Simulation summary

| Crystal | Space group | Case | Theory | Result | experiment |
|---|---|---|---|---|---|
| Hf2CN | I4_1/amd | - | DFT-r2SCAN | net spin moment 0.0 μ_B/atom | - |
| cuprite Cu2O | - | - | r²SCAN+rVV10 | mass per unit volume 6.28 g/cc; E_coh per atom 4.19 eV/atom | density 6.04 g/cm³ (cubic), cohesive energy 1094.4 kJ/mol, or 3.7809 eV per atom (standard enthalpy of atomisation at 298 K) |
| cubic perovskite TlMnF3 | - | - | DFT-r2SCAN | cell volume per atom 15 Å3/atom | - |
| thorium iridium telluride Th2IrTe | P6_3/mmc | - | DFT-PBE | net spin moment 0.0 μ_B/atom | - |
| K4As2O7Br2 | C2 | - | DFT-r2SCAN | mass per unit volume 3.00 g/cc; signed distance to the hull of all other phases (positive above) 88 meV atom⁻¹; E_coh per atom 3.67 eV/atom | - |
| PbCdTeO6 | P312 | - | AFQMC on cohesion (with the RPA's size correction) | auxiliary-field QMC cohesive energy E_coh 3.74 eV/atom; correlation share of E_coh 61 % | - |
| gadolinium carbide GdC6 | R-3m | U: 5, valence: 3 | r²SCAN+U, with Gd³⁺ and U = 5 eV | highest filled 4f level in r2SCAN+U -8.8 eV; r2SCAN+U energy of the lowest unoccupied 4f state 3.0 eV | - |
| NaAlSiO4 | P-3 | - | r²SCAN+U | mass per unit volume 2.80 g/cc; signed distance to the hull of all other phases (positive above) 32 meV atom⁻¹ | NaAlSiO4 (carnegieite (triclinic)): density 2.51 g/cm³ |